First-principles data

Compound & Case & Method & Remark & r(Rh···C) of the scissile bond in the transition structure [Å] & Rigid-slab imaginary frequency at the first-order saddle point, given as a positive number [cm⁻¹] & net charge on the adsorbate at the saddle point (Bader partitioning) [e] & Zero-point energy correction to the forward activation energy [eV] \\
\hline
reaction Rh(cod)(Cp)* → Rh(Cp)* + cod* on Rh(100) & cod: 1,5-cyclooctadiene & rev-vdW-DF2 & a much lower path may exist; DFT didn't follow the whole path & 3.03 & 44 & -0.19 & -0.16 \\